{"compound": "near-interface hydrogen interstitial in a-Al2O3/bixbyite-In2O3(001)", "system": "2.6 Å into the bixbyite In2O3 from interface 2, bonded to 1 O at charge +1, bonded to 1 Al + 1 In at charge -1", "method": "HISS", "remark": "one site in one model; a metastable level in HSE06; not converged with the cell's size; its depth differs with its charge; the same calculation in HSE06 missed its lab check", "transition level above valence band of bixbyite In2O3 (0/-1) [eV]": 1.92}